Simulation summary

* BaSrAgBi [F-43m], +1% biaxial strain in the (111) plane: AM05 strain energy per atom 1.365 meV/atom, ⟨σ$_∥$⟩ (tension positive) 0.591 GPa
* C$_4$H$_{10}$F$_4$GeS$_2$ [P2$_1$/c, #14], external pressure of 4.5 GPa: rVV10 (remark: doubtful) directionally averaged hole effective mass (harmonic mean) 7.184 m0
* BiSb$_3$S$_3$ [R-3m, #166], -2% equibiaxial strain in (0001): r²SCAN+D3(BJ) cell parameter a 3.981 Å, c lattice constant 82.01 Å, calculated density 5.935 g/cc, mean nearest-neighbour (NN) spacing 2.761 Å, min. S–1NN distance 2.686 Å, first-shell S bond distance (max.) 2.973 Å
* PbBeZn$_2$S$_4$ [P3m1, #156]: r²SCANh calculated VBM–CBM gap 1.10 eV
* CsKMgPb [Amm2, #38]: PBEsol+D3 (remark: doubtful: it includes the strain energy of another functional's geometry) formation enthalpy -0.13 eV per atom
* Ta7Pd6 [R-3m]: EAM (force field) V/N 17.4 Å3/atom
* LaAuO$_3$ [Ama2, #40]: optB88-vdW directionally averaged hole effective mass (harmonic mean) 1.753 m0
* ordered Zr$_{0.5}$Ti$_{0.5}$Pt$_5$ [C2/m, #12]: AM05 (remark: doubtful: it includes the strain energy of another functional's geometry) formation enthalpy -0.65 eV per atom
* LaPdSi$_2$ [Cmcm, #63], +0.75% equibiaxial strain in (001): DFT (r2SCAN) cell parameter a 4.383 Å, unit-cell parameter b 17.22 Å, c lattice constant 4.212 Å, calculated density 6.301 g/cc, mean nearest-neighbour (NN) spacing 2.644 Å, min. Si–1NN distance 2.438 Å
* V$_4$Au [Fmmm, #69]: PET-OMat-S (machine-learned potential) V/N 14.4 Å3/atom
* AgCu5 [P2/m]: MACE-MPA-0 (machine-learned potential) (remark: without LO-TO splitting) highest phonon wavenumber at q = 0 (without LO–TO splitting) 234 cm-1
* BaScIrO$_6$ [P312, #149]: BEEF-vdW V/N 16.2 Å3/atom
* TiWNi$_2$Si$_2$ [P2$_1$/m, #11], external pressure of 7.5 GPa: DFT (LDA) D(E) averaged from about 0.4 eV below to about 0.4 eV above E$_F$ 0.613 states/eV per atom
* Ag2CdPbS3Te [Cm]: DFT (r2SCAN) θ$_D$^el 164.3 K
* W$_2$Ru$_5$Ir [Amm2, #38]: HSEsol+SOC calculated VBM–CBM gap 0.00 eV
* Ta$_{10}$Nb$_3$ [P-1, #2], external pressure of 12 GPa: DFT-PBEsol V/N 16.7 Å3/atom
* A-gadolinium oxide, +1.5% equibiaxial strain in (10-10): DFT-PBEsol c lattice constant 5.922 Å, calculated density 8.565 g/cc, mean nearest-neighbour (NN) spacing 2.288 Å, min. O–1NN distance 2.230 Å, first-shell O bond distance (max.) 2.635 Å, perpendicular strain ε$_⊥$ along the (10-10) normal -1.658 %; vs expt.: unstrained Gd2O3 (body-centred cubic, Ia-3): density 7.407 g/cm³ (288 K)
* Mg$_2$CoCuN$_2$ [Pmmm, #47]: BLYP magnetic moment 0.00 μ_B/atom
* ordered InP$_{0.5}$As$_{0.5}$ [P-4m2, #115]: DFT-PBEsol bulk modulus B 61 GPa
* Ce$_3$Ni$_2$B$_2$N$_3$ [I4/mmm, #139]: DFT (r2SCAN) D(E) averaged from about 0.2 eV below to about 0.2 eV above E$_F$ 0.968 states/eV per atom
* ZrSnSSe$_3$, atomically thin sheet: DFT-PBEsol (remark: doubtful) WF 5.89 eV
* Nb$_3$SnS$_6$ [P6$_3$22, #182]: r²SCAN+rVV10 D(E) averaged from about 0.4 eV below to about 0.4 eV above E$_F$ 0.324 states/eV per atom
* Li$_3$AgY$_4$Se$_8$ [P-3m1, #164]: mBEEF formation enthalpy -1.72 eV per atom
* Sr2Cu2Cr2TeS5 [Pm], on the lattice of Ba2Cu2Cr2TeS5: DFT (r2SCAN) mean nearest-neighbour (NN) spacing 2.528 Å, mean first-shell distance ⟨R⟩ for the Sr site 3.322 Å